Simulation summary

Within r2SCAN+rVV10, the etch step COF2(g) → COF (on 1 S) + F (on 1 Zn) (COF2 breaking its C-F bond) on clean zincblende ZnS(110) (1.22 nm² cell) is found to have a Bader charge of the reacting Zn atom at the transition state of 1.07 e, a Bader charge of the reacting S atom at the transition state of -0.57 e, a Bader charge of the reacting C atom at the transition state of 1.80 e and a Bader charge of the reacting F atom at the transition state of -0.65 e.
Cu5/H-Si(110), with one H on every top Si atom (lowest form found, unreacted with the surface) was studied in GGA-PBEsol (remark: the same calculation in r2SCAN+rVV10 missed its lab check; includes a change of depth between the clusters; a larger cell may hold a lower, longer shape; rests on an intact structure that is metastable against reacting with the surface), where its energy to detach one atom as an isolated adatom equals -0.15 eV.
A surface Hf atom (bonded to 6 O, and to N of the adsorbate; 1.8 Å below the adsorbate-free surface's top heavy atom) beside intact adsorbed SiH3(NMe2) on hydroxylated monoclinic HfO2(-111), with 2.3 terminal OH and 2.3 bridging OH per nm² (coverage 0.76 per nm²) was studied in r2SCAN ΔSCF on r2SCAN+rVV10 geometries (remark: its lab check passed, but had no case like this; its calibration, in a metal, may not carry over; less sure for a transition metal in a compound), where its core-level Hf 4f7/2 binding energy (from the vacuum level of the adsorbate-free surface, calibrated to one measured line) equals 21.43 eV.
The band of the less bonded N-H stretch of hydrogen-bonded NH2 bonded to Hf and Si (one mode per cell) at the reacting site before the step N-HfCl3* + N2H4 → N-HfCl2(NHNH2)* + HCl (earlier: HfCl4 binds at N-H and loses Cl as HCl) on β-Si3N4(0001) with 6.0 NH2 and 6.0 NH per nm² (1.5 nm² cell) was studied in r2SCAN+rVV10 (remark: not checked against measurements), where its infrared intensity (per cell, field normal to the surface) equals 0.0 km/mol.
Within harmonic transition-state theory on r2SCAN+rVV10//rev-vdW-DF2, the reaction SiH2Cl2* → SiH2Cl* + Cl* on Si-terminated IrSi(011) (axes b < a < c) precovered with 5.1 F per nm² (1.57 nm² cell) (remark: the same calculation in rev-vdW-DF2 missed its lab check on clean surfaces' barriers; it may split as it lands; only an estimate, as no saddle converged) is found to have a log10 of the forward rate constant in s⁻¹ (200 °C) of 4.7, a log10 of the forward rate constant in s⁻¹ (300 °C) of 6.0 and a log10 of the forward rate constant in s⁻¹ (400 °C) of 7.0.
An O atom (neighbours Ga at 1.79 Å (which has 4 O), Ga at 1.91 Å (5 O), Ga at 2.01 Å (4 O); 2.52 Å from the defect) at interstitial H (charge -1; as H on metal; nearest metals Ga at 1.6 Å, Ga at 2.3 Å, Ga at 2.6 Å, Ga at 3.0 Å and Ga at 3.2 Å) in a-GaZnO (Ga:Zn = 5:1) was studied in r²SCAN (remark: such values missed their lab check; a learned potential made the glass; usually not the lowest form at this charge), where its quadrupole coupling C_Q of ¹⁷O equals 5.46 MHz and its field-gradient asymmetry η equals 0.68.
Pd diffusion via vacancies in C1 Ta1 (#225) (on C's site, paired with a vacancy of C) was studied in RPBE on r2SCAN geometries (remark: the same calculation in r2SCAN missed its lab check), where its activation energy of diffusion at a fixed vacancy concentration equals 2.93 eV.
Within rev-vdW-DF2, an ordered monolayer of the thiol C18H38S (R-SH → RS* + ½ H2, R = octadecyl) on bare ZrN(100) (4.77 molecules per nm², 1 per cell) (remark: this kind of calculation missed its lab check; such tilts were far too large) is found to have a tilt of the tails from the surface normal of 28 degrees.
an interstitial Ni in fluorinated silica glass (SiOF) containing 7% F (charge +1, Fermi level at mid-gap, mean over cells' lowest sites) was studied in HSE06 on r2SCAN geometries (remark: not checked against measurements; the glass is a bond-switching model), where its solution energy (against a free Ni atom) equals -1.94 eV.
Within optB88-vdW on rev-vdW-DF2 geometries, an ordered monolayer of the alcohol C10H5F17O (R-OH → RO* + H*, R = 1H,1H,2H,2H-perfluorodecyl, H* on a surface anion) on uncoated MgO(100) substrate (3.79 molecules per nm², 2 per cell) (remark: not checked against measurements; protons moved, so the layer isn't quite the equation's product) is found to have a reaction energy per molecule (from the uncoated surface and the gas, negative if favourable) of -1.97 eV.
Within r2SCAN+rVV10, the reaction Y-O + HBr → Y-Br + H-O of one molecule with one Y-O bond in amorphous Y2O3 (at one 2.2 Å bond picked for a low transition state, with the attacked Y bonded to 6 O, and the leaving O to 4 Y at angles of 92°, 113° and 136° to the bond, before the molecule comes) (remark: a learned potential made the glass) is found to have a Bader charge of the attacked Y of 2.19 e and a Bader charge of the leaving O of -1.44 e.
Within GGA-PBEsol, polar orthorhombic (Pca21) ZrO2 with Al on 3.12% of the cation sites and H on 1.56% of the anion sites (stress-free, one quasi-random Zr31AlO63H cell, single domain, axis 1 the long one and 3 along the polarization as counted from fluorite) (remark: not checked against measurements) is found to have an elastic constant C11 of 351 GPa, an elastic constant C22 of 366 GPa, an elastic constant C33 of 354 GPa, an elastic constant C23 of 122 GPa, an elastic constant C13 of 108 GPa and an elastic constant C12 of 139 GPa.